DFT results

At the r2SCAN+rVV10 level, a surface Ti atom (bonded to 6 O; 2.3 Å below the surface's top heavy atom) of chlorinated rutile TiO2(110), with 2.6 terminal Cl and 2.6 bridging Cl per nm² shows a shortest Ti–O bond length of 1.80 angstrom and a longest Ti–O bond length of 2.08 angstrom.
According to r2SCAN+rVV10, a surface Ti atom (bonded to 3 O, and to 2 F of the adsorbate; 1.0 Å above the adsorbate-free surface's top heavy atom) beside reacted XeF2 (split into Xe (with no bond to the surface) and 2 × F (on Ti)) on O/TiN(111) (1 ML in bulk-continuation N sites, 1/3 of the O present as OH) (adsorbed at an areal density of 1.08/nm²) (remark: an idealized termination; other products may be lower) has a shortest Ti–O bond length of 1.83 angstrom, a longest Ti–O bond length of 2.27 angstrom, a shortest Ti–F bond length to the adsorbate of 1.80 angstrom and a d_max(Ti–F_ads) of 1.82 angstrom.
At the r2SCAN+rVV10 level, a surface Ti atom (bonded to 5 O; 0.1 Å below the surface's top heavy atom; one of 8 alike) of bare tetragonal SrTiO3(001), TiO2-ended (remark: the real surface's full reconstruction is left out) shows a shortest Ti–O bond length of 1.85 angstrom and a longest Ti–O bond length of 2.05 angstrom.
According to r2SCAN+rVV10, a Ti atom (bonded to 4 O) of gaseous tetraethoxotitanium (Ti(OEt)4) (free molecule) has a shortest Ti–O bond length of 1.80 angstrom and a longest Ti–O bond length of 1.81 angstrom.
According to r2SCAN+rVV10, a Ti atom (in Cl3H2HfO3Ti; bonded to 2 O and 3 Cl) of the adsorbed product of the step Hf-O-H* + TiCl4 → Hf-O-TiCl3* + HCl (earlier: HfCl4 binds at O-H and loses Cl as HCl, then H2O replaces the grafted group's Cl with OH, releasing HCl (three times)) on α-cristobalite SiO2(101) slab with single (Q3) silanols at a coverage of 4.9 nm⁻² (adsorbed at an areal density of 0.61/nm²) (remark: the product may have lower forms) has a shortest Ti–O bond length of 1.78 angstrom, a longest Ti–O bond length of 2.15 angstrom, a shortest Ti–Cl bond length of 2.20 angstrom, a longest Ti–Cl bond length of 2.29 angstrom and a vertical distance above the highest heavy atom of the adsorbate-free surface of 2.5 angstrom.